DFT results

[r2SCAN+rVV10] free-standing (112) slab of tetragonal (P42/nmc) Hf₀.₅Zr₀.₅O₂ with 8 cation layers, indexed using lattice parameters 3.6, 3.6 and 5.2 Å, alternating planes of hafnium and zirconium, uptake of 3 HCl per 37 Å² cell on each face (remark: not checked against measurements; it may have no barrier to the lower form; only metastable): mean d(M–OH) for surface OH bonded to 3 cations = 2.28 Å, mean Bader charge qB of surface OH species shared by 3 metal centres = -0.70 e, avg. M–H₂O bond length (surface H₂O, bound to 1 cation) = 2.17 Å, avg. H₂O Bader charge (at the surface, bound to 1 cation) = 0.01 e
[r2SCAN+rVV10] a free-standing (101) film of 8 cation layers cut from polar orthorhombic (Pca21) ZrO2, polar axis c, with 3 H2O taken up on each face per 37 Å² cell (remark: not checked against measurements; it may have no barrier to the lower form; only metastable): mean length of the bonds from OH to its 3 coordinating metal ions at the positive polar termination = 2.30 Å, mean net charge from Bader analysis of OH with 3 cation neighbours on the polarisation's positive face = -0.70 e, ⟨d(M–H₂O)⟩ for H₂O bound to 1 cation on the P+ face = 2.22 Å, average Bader charge qB of H₂O attached to 1 cation on the positively polarised face = -0.02 e
[r2SCAN+rVV10] free-standing (112) slab of tetragonal (P42/nmc) HfO₂ with 8 cation layers, orientation given for a 3.6 × 3.6 × 5.2 Å bulk cell, each surface carrying 5 adsorbed H₂O per 36 Å² (remark: not checked against measurements; the film left that phase as it relaxed, and what it became depends on the search): mean d(M–OH) for surface OH bonded to 3 cations = 2.23 Å, mean Bader charge qB of surface OH species shared by 3 metal centres = -0.68 e, Bader charge averaged over surface H₂O species that bind no cation = -0.01 e, avg. M–H₂O bond length (surface H₂O, bound to 1 cation) = 2.19 Å, avg. H₂O Bader charge (at the surface, bound to 1 cation) = -0.01 e